First-principles data

1. clean ruthenium (0001) surface, reaction AlMe3 → C3H8Al* + H* (by C-H scission; AlMe3 = trimethylaluminium) at a full inhibitor layer of aniline (bound by aniline → C6H6N* + ½ H2; 1.9 per nm²), A = 1.57 nm² per cell: rev-vdW-DF2//r²SCAN+rVV10 (remark: not checked against measurements; an unconfirmed saddle; other bonds change too) energy of the transition state with respect to the separated reactants -0.96 eV, ΔE‡ (from the adsorbed state) 0.35 eV, inhibitor-induced shift in transition-state energy (inhibited minus uninhibited surface, each at its best site) 0.33 eV
2. Al(CH<sub>3</sub>)F* → AlF* + CH<sub>3</sub>* on Al-terminated Al<sub>3</sub>Ta(110): optB88-vdW//rev-vdW-DF2 (remark: the same calculation in rev-vdW-DF2 missed its lab check; the saddle has no imaginary mode on a rigid slab) transition-state energy relative to the adsorbed reactant 0.90 eV
3. GaN [P63mc], I1 stacking fault on (0001), under 3% tensile strain along the plane's normal, counting the work against that constant stress: DFT-r2SCAN expansion normal to the fault plane 0.004 Å, −eΔφ across the fault, going toward the cation face (φ = electrostatic potential) -0.067 eV
4. Pca2_1 Hf<sub>0.5</sub>Zr<sub>0.5</sub>O<sub>2</sub>:(Y,Ti) with 6.25% Y and 3.12% Ti on the cation sublattice and 1.56% charge-compensating V_O on the O sublattice, zero stress, one Zr<sub>15</sub>Hf<sub>14</sub>Y<sub>2</sub>TiO<sub>63</sub> SQS supercell, coherent switching path through the t-phase: r²SCAN+rVV10 average anion displacement relative to the cations 0.528 Å, path-averaged effective charge of an anion -1.96 e
5. substrate-free ZrO<sub>2</sub> film with a thickness of 8 cation layers, cut parallel to the (101) plane of the polar Pca21 crystal, polar axis ∥ c, double-sided H<sub>2</sub>O adsorption at 4 per 37 Å² per face: r²SCAN+rVV10 (remark: not checked against measurements; it may have no barrier to the lower form; only metastable) average M–O_3c bond length on the negative polar face 2.11 Å, mean Bader charge on O atoms coordinated to 3 cations on the negatively poled surface -1.32 e, avg. OH–cation bond length (OH bound to 1 cation, negative polar face) 2.10 Å, avg. Bader partial charge of OH (bound to 1 cation, negative polar surface) -0.67 e, ⟨d(M–OH)⟩ for μ_2-OH on the P− face 2.16 Å, average Bader charge q<sub>B</sub> of OH bridging 2 cations on the negatively polarised face -0.69 e
6. gas-phase abstraction Si(CH3)3(N(CH3)2) + H → Si(CH2)(CH3)2(N(CH3)2) + H2: transition-state theory with Eckart tunneling on ωB97M-V//ωB97X-D3(BJ) log10 of the high-pressure-limit rate constant (cm³ molecule⁻¹ s⁻¹) at 100 °C -15.7, log10 of the high-pressure-limit rate constant (cm³ molecule⁻¹ s⁻¹) at 200 °C -14.8, log10 of the high-pressure-limit rate constant (cm³ molecule⁻¹ s⁻¹) at 300 °C -14.1, log10 of the high-pressure-limit rate constant (cm³ molecule⁻¹ s⁻¹) at 400 °C -13.6
7. gaseous ZrI2⁺, doublet, cation of: zirconium diiodide: ωB97X-D3(BJ) zero-point energy correction 0.040 eV
8. clean Si(001)-2×1, band of the antisymmetric Si-Cl stretch of Cl bonded to Si (2 modes per cell) at the reacting site after the step SiHCl3(g) → SiCl3* + H* (at the two atoms of one dimer (bare Si and bare Si)), 2.4 nm² cell: DFT-PBEsol (remark: the product may have lower forms) avg. bond length (stretching bonds) 2.055 Å